ωB97X-D3(BJ) gives the gas-phase reaction Hf(CH3O)(MeCp)2(CH3) + SiH3OSiOSiH3 → Hf(Si(CH3)(OSiH3)2)(CH3O)(MeCp)2 (second reactant: a molecular model of a twofold Si, which is a silylene; surface modeled: silica) a molar activation entropy from infinitely separated reactants along the singlet reaction path at 1 bar and 298 K of -211.5 J/(mol K) and a ΔZPE‡ (singlet, relative to separated reactants) of 5.2 kJ/mol.
ωB97X-D3(BJ) gives the gas-phase ligand exchange Ni(CH2CHCH2)Cp + In(CH3)3 → Ni(CH3)Cp + In(CH2CHCH2)(CH3)2 a molar activation entropy from infinitely separated reactants along the singlet reaction path at 1 bar and 298 K of -196.6 J/(mol K) and a ΔZPE‡ (singlet, relative to separated reactants) of 4.6 kJ/mol.
ωB97X-D3(BJ) gives the gas-phase protolysis Al(C2H5)2F + HF → Al(C2H5)F2 + C2H6 a molar activation entropy from infinitely separated reactants along the singlet reaction path at 1 bar and 298 K of -150.4 J/(mol K) and a ΔZPE‡ (singlet, relative to separated reactants) of 4.3 kJ/mol.
ωB97X-D3(BJ) (ωB97X-V for some structures) gives the gas-phase oxidative addition Ru(cymene) + CH3OH → RuH(cymene)(CH3O) (cymene: p-cymene) a standard entropy of activation at 298 K (p° = 1 bar) on the triplet surface with respect to infinitely separated reactants of -158.1 J/(mol K) and a ΔZPE‡ relative to separated reactants (triplet path) of -8.7 kJ/mol.
ωB97X-D3(BJ) predicts that the metathesis reaction WH₂F₄ + SiH₄ → WH₃F₃ + SiH₃F in the gas phase (remark: a structure keeps a stray imaginary mode) has a molar activation entropy from infinitely separated reactants along the singlet reaction path at 1 bar and 298 K of -142.4 J/(mol K) and a ΔZPE‡ (singlet, relative to separated reactants) of 6.6 kJ/mol.
ωB97X-D3(BJ) gives the gas-phase abstraction Sc(Me-amd)Cp2 + OH → Sc(CH3NC(CH2)NCH3)Cp2 + H2O (Me-amd: N,N'-dimethylacetamidinate) an entropy of activation at 298 K and 1 bar (doublet pathway, from separated reactants) of -154.4 J/(mol K) and a ΔE_ZPE (doublet TS minus separated reactants) of -4.1 kJ/mol.
ωB97X-D3(BJ) predicts that the gas-phase protolysis NiCp2 + PH3 → Ni(PH2)Cp + CpH has a standard entropy of activation at 298 K (p° = 1 bar) on the triplet surface with respect to infinitely separated reactants of -124.4 J/(mol K) and a ΔZPE‡ relative to separated reactants (triplet path) of -3.9 kJ/mol.
ωB97X-D3(BJ) gives the gas-phase reaction Mo(MeCp)(CO)2(NO) + SiH(OSiH3)3 → MoH(CO)2(NO) + Si(OSiH3)3(cyclo[C(CH3)CHCHCHCH]) (second reactant: a molecular model of a hydride; surface modeled: silica) a molar activation entropy from infinitely separated reactants along the singlet reaction path at 1 bar and 298 K of -236.4 J/(mol K) and a ΔZPE‡ (singlet, relative to separated reactants) of 4.1 kJ/mol.
ωB97X-D3(BJ) predicts that the metathesis reaction Si(CH₃)₂(OCH₃)₂ + Al(CH₃)₃ → Si(CH₃)₃(OCH₃) + Al(CH₃O)(CH₃)₂ in the gas phase has a molar activation entropy from infinitely separated reactants along the singlet reaction path at 1 bar and 298 K of -219.7 J/(mol K) and a ΔZPE‡ (singlet, relative to separated reactants) of 12.2 kJ/mol.
PBE0-D3(BJ) gives the gas-phase reaction AlH2Me → AlH + CH4 (remark: not checked against measurements) a ΔS^‡ for one step at 298 K, 1 bar of 1 J/(mol K).
ωB97X-D3(BJ) gives the gas-phase protolysis RhCl3 + CH3C(O)OH → Rh(CH3C(O)O)Cl2 + HCl (remark: a ground state's spin is unsure) a standard entropy of activation at 298 K (p° = 1 bar) on the triplet surface with respect to infinitely separated reactants of -164.9 J/(mol K) and a ΔZPE‡ relative to separated reactants (triplet path) of -11.3 kJ/mol.
ωB97X-D3(BJ) predicts that the gas-phase oxidative addition Cu(hfac) + SiH2Cl2 → Cu(SiH2Cl)(hfac)Cl (hfac: hexafluoroacetylacetonate) has a standard entropy of activation at 298 K (p° = 1 bar) on the triplet surface with respect to infinitely separated reactants of -149.5 J/(mol K) and a ΔZPE‡ relative to separated reactants (triplet path) of -3.4 kJ/mol.
ωB97X-D3(BJ) predicts that the gas-phase protolysis Cu(acac)2 + (CH3)2NNH2 → Cu(CH3N(CH3)NH)(acac) + Hacac (Hacac: acetylacetone (enol), acac: acetylacetonate) has an entropy of activation at 298 K and 1 bar (doublet pathway, from separated reactants) of -174.3 J/(mol K) and a ΔE_ZPE (doublet TS minus separated reactants) of -9.2 kJ/mol.
ωB97X-D3(BJ) predicts that the gas-phase protolysis Ru(Me-amd)2(CO)2 + CH3OH → Ru(Me-amd)(CH3O)(CO)2 + HMe-amd (HMe-amd: N,N'-dimethylacetamidine, Me-amd: N,N'-dimethylacetamidinate) has a molar activation entropy from infinitely separated reactants along the singlet reaction path at 1 bar and 298 K of -184.9 J/(mol K) and a ΔZPE‡ (singlet, relative to separated reactants) of 6.9 kJ/mol.
ωB97X-D3(BJ) predicts that the gas-phase oxidative addition Rh(hfac)(CO) + N2H4 → Rh(hfac)(NH2)2(CO) (hfac: hexafluoroacetylacetonate) (remark: spin-contaminated) has a molar activation entropy from infinitely separated reactants along the singlet reaction path at 1 bar and 298 K of -171.6 J/(mol K) and a ΔZPE‡ (singlet, relative to separated reactants) of -4.8 kJ/mol.
ωB97X-D3(BJ) gives the gas-phase reaction Hf(N(CH3)2)3Cp + cyclo[NHSiH2NHSiH2] → Hf(NHSiH2NHSiH2(cyclo[CHCHCHCHCH]))(N(CH3)2)3 (second reactant: a molecular model of a silazane ring of two Si; surface modeled: silicon nitride) (remark: another of the model's groups binds in the highest saddle, which may lie too low; a structure keeps a stray imaginary mode) a molar activation entropy from infinitely separated reactants along the singlet reaction path at 1 bar and 298 K of -206.5 J/(mol K) and a ΔZPE‡ (singlet, relative to separated reactants) of 7.0 kJ/mol.
ωB97X-D3(BJ) gives the gas-phase reaction Hf(CH3O)(MeCp)2(CH3) + SiH(NH2)3 → HfH(CH3O)(MeCp)(CH3) + Si(NH2)3(cyclo[C(CH3)CHCHCHCH]) (second reactant: a molecular model of a hydride on nitride; surface modeled: silicon nitride) (remark: another of the model's groups binds in the highest saddle, which may lie too low) a molar activation entropy from infinitely separated reactants along the singlet reaction path at 1 bar and 298 K of -214.7 J/(mol K) and a ΔZPE‡ (singlet, relative to separated reactants) of 7.0 kJ/mol.
ωB97X-D3(BJ) gives the gas-phase oxidative addition RhCl3 + CH3CH2I → Rh(C2H5)Cl3I (remark: a ground state's spin is unsure) a standard entropy of activation at 298 K (p° = 1 bar) on the triplet surface with respect to infinitely separated reactants of -161.5 J/(mol K) and a ΔZPE‡ relative to separated reactants (triplet path) of -1.4 kJ/mol.
ωB97X-D3(BJ) gives the metathesis reaction ReF₆ + SiCl₄ → ReClF₅ + SiCl₃F in the gas phase an entropy of activation at 298 K and 1 bar (doublet pathway, from separated reactants) of -173.1 J/(mol K) and a ΔE_ZPE (doublet TS minus separated reactants) of 7.2 kJ/mol.
ωB97X-D3(BJ) gives the gas-phase formation of MoO₂(CH₃S)Cl and HCl from MoO₂Cl₂ and CH₃SH by protonolysis a molar activation entropy from infinitely separated reactants along the singlet reaction path at 1 bar and 298 K of -164.3 J/(mol K) and a ΔZPE‡ (singlet, relative to separated reactants) of -4.6 kJ/mol.
ωB97X-D3(BJ) predicts that gas-phase abstraction from Zn(C₂H₅)₂ by atomic oxygen to form Zn(CH₃CH)(C₂H₅) and OH has a standard entropy of activation at 298 K (p° = 1 bar) on the triplet surface with respect to infinitely separated reactants of -107.6 J/(mol K) and a ΔZPE‡ relative to separated reactants (triplet path) of -16.3 kJ/mol.
ωB97X-D3(BJ) gives the oxidative addition IrCl₃(g) + SiH₂Cl₂(g) → Ir(SiH₂Cl)Cl₄(g) a standard entropy of activation at 298 K (p° = 1 bar) on the triplet surface with respect to infinitely separated reactants of -179.8 J/(mol K) and a ΔZPE‡ relative to separated reactants (triplet path) of 3.1 kJ/mol.
ωB97X-D3(BJ) predicts that the gas-phase abstraction ScBr3 + GeH3 → ScBr2 + GeH3Br has an entropy of activation at 298 K and 1 bar (doublet pathway, from separated reactants) of -147.6 J/(mol K) and a ΔE_ZPE (doublet TS minus separated reactants) of 10.0 kJ/mol.
ωB97X-D3(BJ) predicts that the gas-phase formation of SnClI and HCl from SnCl₂ and HI by protonolysis has a molar activation entropy from infinitely separated reactants along the singlet reaction path at 1 bar and 298 K of -138.8 J/(mol K) and a ΔZPE‡ (singlet, relative to separated reactants) of -1.7 kJ/mol.
ωB97X-D3(BJ) gives the gas-phase protolysis WH(O)2Cl + H2 → WH2(O)2 + HCl a molar activation entropy from infinitely separated reactants along the singlet reaction path at 1 bar and 298 K of -118.3 J/(mol K) and a ΔZPE‡ (singlet, relative to separated reactants) of 8.7 kJ/mol.
ωB97X-D3(BJ) predicts that the gas-phase protolysis Ti(N(CH3)2)4 + CH3CH(CH3)OH → Ti(CH3CH(CH3)O)(N(CH3)2)3 + HN(CH3)2 has a molar activation entropy from infinitely separated reactants along the singlet reaction path at 1 bar and 298 K of -210.2 J/(mol K) and a ΔZPE‡ (singlet, relative to separated reactants) of -0.5 kJ/mol.
ωB97X-D3(BJ) predicts that the metathesis reaction Mo(CH₃)₃Cl₂ + Al(CH₃)₃ → Mo(CH₃)₄Cl + Al(CH₃)₂Cl in the gas phase has an entropy of activation at 298 K and 1 bar (doublet pathway, from separated reactants) of -191.4 J/(mol K) and a ΔE_ZPE (doublet TS minus separated reactants) of 8.6 kJ/mol.
ωB97X-D3(BJ) predicts that the gas-phase abstraction WH2Cp2 + Br → WHCp2 + HBr has an entropy of activation at 298 K and 1 bar (doublet pathway, from separated reactants) of -113.3 J/(mol K) and a ΔE_ZPE (doublet TS minus separated reactants) of -7.9 kJ/mol.
ωB97X-D3(BJ) gives the gas-phase protolysis Ir(acac)3 + HI → Ir(acac)2I + Hacac (Hacac: acetylacetone (enol), acac: acetylacetonate) a molar activation entropy from infinitely separated reactants along the singlet reaction path at 1 bar and 298 K of -140.7 J/(mol K) and a ΔZPE‡ (singlet, relative to separated reactants) of 13.6 kJ/mol.
ωB97X-D3(BJ) predicts that the gas-phase addition Mo((CH3)3CN)2Cl2 + SiH2Cl2 → Mo(SiH2ClNC(CH3)3)((CH3)3CN)Cl3 has a molar activation entropy from infinitely separated reactants along the singlet reaction path at 1 bar and 298 K of -211.2 J/(mol K) and a ΔZPE‡ (singlet, relative to separated reactants) of 7.8 kJ/mol.
ωB97X-D3(BJ) predicts that the metathesis reaction TaI₅ + SiH(CH₃)₃ → TaHI₄ + SiI(CH₃)₃ in the gas phase has a molar activation entropy from infinitely separated reactants along the singlet reaction path at 1 bar and 298 K of -178.6 J/(mol K) and a ΔZPE‡ (singlet, relative to separated reactants) of 2.7 kJ/mol.
ωB97X-D3(BJ) predicts that the gas-phase ligand exchange Ti(CH3)Cl3 + SiH3N(CH3)2 → Ti(N(CH3)2)Cl3 + SiH3CH3 has a molar activation entropy from infinitely separated reactants along the singlet reaction path at 1 bar and 298 K of -226.1 J/(mol K) and a ΔZPE‡ (singlet, relative to separated reactants) of 15.9 kJ/mol.